Simulation summary

DFT-PBEsol predicts that the Fe$_4$Co$_3$Pd(110) surface in #141 (10.2 Å film) has a magnetic moment of 2.12 Bohr magnetons per atom.